Computed values

Formula & Symmetry & System & Functional & Remark & Result \\
\hline
AgCuPdSb & F-43m & on the lattice of AgCuPdAl & DFT-r2SCAN & without LO-TO splitting & top zone-centre optical mode 207 cm⁻¹ \\
Pb2GeSiO8 & Cmm2 & on the lattice of Sn2GeSiO8 & mBJ & - & calculated VBM–CBM gap 1.69 eV \\